First-principles data

NaAg3Bi2Ni4V6O24 in P-1; r²SCAN+U; density: 5.53 g/cm³; energy above competing phases: 22 meV/atom
PbYBiZrO6 in P4bm; r²SCAN+rVV10; density: 7.69 g/cm³; energy above competing phases: 85 meV/atom; cohesive energy: 5.93 eV/atom
Na3Li2SrNbNiAs4 in P1; r²SCAN+rVV10; density: 4.16 g/cm³; energy above competing phases: 38 meV/atom; cohesive energy: 3.45 eV/atom
TaCuSi in P-62m; r²SCAN; density: 10.87 g/cm³; energy above competing phases: 141 meV/atom; cohesive energy: 5.81 eV/atom; states at Fermi level: 0.84 per eV per atom
In7Se2S7 in P-3m1; r²SCAN+rVV10; density: 4.79 g/cm³; energy above competing phases: 32 meV/atom; cohesive energy: 3.54 eV/atom
Sc6Ag5 in Immm; r²SCAN; density: 5.81 g/cm³; energy above competing phases: 85 meV/atom; cohesive energy: 3.66 eV/atom; states at Fermi level: 0.76 per eV per atom
Be2SiC2 in P4_2/nmc; r²SCAN; density: 2.84 g/cm³; energy above competing phases: 187 meV/atom; cohesive energy: 5.61 eV/atom
LaZn2Ga2 in I4/mmm; GGA-PBEsol; density: 7.18 g/cm³; energy above competing phases: -21 meV/atom; states at Fermi level: 0.28 per eV per atom